Computed values

LDA predicts that a Sn-on-Ni substitution (SnNi) (site 1 of 2) in BaNi4O8 (space group R-3m) (1/8 substitution) (remark: doubtful: the cells may differ in a second way, such as a distortion that only some of them made, so their differences needn't come from the stated change) has an electronic density of states near the Fermi level (within about 0.4 eV) of 0.537 states/eV per atom and a spin polarization ratio near the Fermi energy of 45.18 %.
EAM (force field) predicts that FeCo3Pd2 (space group P-3m1) has an elastic constant C44 of 52.94 GPa, a νH of 0.351, a longitudinal wave speed cL in a polycrystal of 5.057 km/s, a speed of sound (shear waves, polycrystal) of 2.425 km/s and a θD^el of 348.4 K.